Simulation summary

NbNi in P4/nmm | MS-B86bl | volume 14.3 Å³/atom
tetragonal Ag₂MgI₄ in P-42m | DFT-PBEsol | elastic constant C13 14.36 GPa | elastic constant C33 19.19 GPa | elastic constant C44 9.71 GPa | Poisson's ratio (Hill average) 0.337 | longitudinal speed of sound in a polycrystal 2.193 km/s | transverse speed of sound in a polycrystal 1.088 km/s